NbS2Cl2 (space group C2/m), -2.4% uniaxial strain along [100], other dimensions held
functional: PBE+D3(BJ)
remark: doubtful
hole effective mass (harmonic mean over directions): 2.139 m_0

HfO6Sr2Zr (space group P4/mmm, #123), under 8 GPa
functional: revPBE
remark: doubtful
hole effective mass (harmonic mean over directions): 1.230 m_0

InO3P (space group R32, #155)
functional: DFT (PBE)
hole effective mass (harmonic mean over directions): 1.180 m_0

MoO8SnTe (space group P3m1, #156)
functional: DFT (PBE)
remark: doubtful
hole effective mass (harmonic mean over directions): 3.346 m_0

BaC2MgO6 (space group R-3m, #166), +0.75% (10-10) biaxial strain
functional: DFT (PBE)
hole effective mass (harmonic mean over directions): 1.873 m_0
E_strained − E_unstrained: 0.456 meV per atom
average in-plane normal stress (+ tensile, − compressive): 0.999 GPa

O6SnSr2Ti (space group Fm-3m, #225)
functional: mBJ
remark: doubtful
hole effective mass (harmonic mean over directions): 1.341 m_0

W4Se7S (space group Cm), -2% biaxial strain in the (001) plane
functional: GFN1-xTB (tight binding)
hole effective mass (harmonic mean over directions): 0.772 m_0
E_strained − E_unstrained: 6.923 meV per atom
average in-plane normal stress (+ tensile, − compressive): -3.220 GPa

ilmenite-type MnNiO3, uniaxial strain ∥ [1-100]: +4.5%
functional: DFT (PBE)
remark: not the ground state; doubtful: the gap is so narrow that the bands may be inverted
hole effective mass (harmonic mean over directions): 1.757 m_0

Na2TaNbO6 (space group Fm-3m)
functional: WC
remark: doubtful
hole effective mass (harmonic mean over directions): 1.604 m_0

Br3Cl3Cs2Pb2 (space group P-4m2, #115), +2% (001) biaxial strain
functional: DFT (PBE)
hole effective mass (harmonic mean over directions): 0.212 m_0
average in-plane normal stress (+ tensile, − compressive): 0.898 GPa

SeTeZn2 (space group P3m1, #156)
functional: WC
hole effective mass (harmonic mean over directions): 0.191 m_0

GeSSnTe (space group R3m, #160)
functional: rev-vdW-DF2
hole effective mass (harmonic mean over directions): 0.147 m_0
Hill shear modulus: 24.53 GPa
modulus of elasticity (Hill average): 60.62 GPa
elastic stiffness constant C11: 87.39 GPa
elastic stiffness constant C12: 23.28 GPa

SnGeO3 (space group C2/m), +1.5% biaxial strain in the (001) plane
functional: rev-vdW-DF2
hole effective mass (harmonic mean over directions): 0.536 m_0
E_strained − E_unstrained: 2.732 meV per atom
average in-plane normal stress (+ tensile, − compressive): 2.318 GPa

TiO2 (space group P6222)
functional: WC
remark: doubtful
hole effective mass (harmonic mean over directions): 1.704 m_0
observed: TiO2 (anatase, I41/amd): hole mass 0.8 m_e

CsF6ScTl2 (space group I4/m, #87), under 8 GPa
functional: DFT (PBEsol)
remark: doubtful
hole effective mass (harmonic mean over directions): 1.840 m_0

Ge2HfO8Zr (space group I-4, #82)
functional: PBEsol+U
remark: doubtful
hole effective mass (harmonic mean over directions): 1.429 m_0

AlAs2Ga2Sb (space group Cm, #8)
functional: DFT-LDA
remark: doubtful: the gap is so narrow that the bands may be inverted
hole effective mass (harmonic mean over directions): 0.089 m_0

AlBN4Y2 (space group Cm, #8), under 10 GPa
functional: GLLB-SC
remark: doubtful
hole effective mass (harmonic mean over directions): 2.289 m_0

K2PbF4 (space group I4/mmm)
functional: DFT (PBEsol)
hole effective mass (harmonic mean over directions): 0.552 m_0

Al4TeSe2S (space group P3m1)
functional: PBE+D3(BJ)
hole effective mass (harmonic mean over directions): 0.311 m_0

FeAsS (space group P21/c), +4.5% shear strain between [100] and [010]
functional: DFT (PBE)
remark: doubtful
hole effective mass (harmonic mean over directions): 1.657 m_0

W2MoS6 (space group P3m1)
functional: r2SCAN+rVV10
hole effective mass (harmonic mean over directions): 0.700 m_0

WO3 (space group Cmcm), -2% uniaxial strain along [100]
functional: DFT (PBE)
remark: doubtful
hole effective mass (harmonic mean over directions): 1.656 m_0

Sr2ZrSnO6 (space group P4/m), +1% biaxial strain in the (110) plane, other dimensions held
functional: DFT (PBEsol)
hole effective mass (harmonic mean over directions): 1.148 m_0
E_strained − E_unstrained: 2.970 meV per atom
average in-plane normal stress (+ tensile, − compressive): 3.796 GPa